DFT results

Within r2SCAN+rVV10, initially bare tetragonal SrTiO3(001), SrO-ended, after replacing 7.4 O per nm² by 2 F each (1.21 nm² cell) (remark: a rebuilt layer, which a real surface needn't reach; from a provisional projection) is found to have a mean F-Sr ICOHP for added fluorine bonded to 3 Sr of -0.92 eV and a ⟨ICOBI⟩(F–Sr), added F, CN_Sr = 3 of 0.10.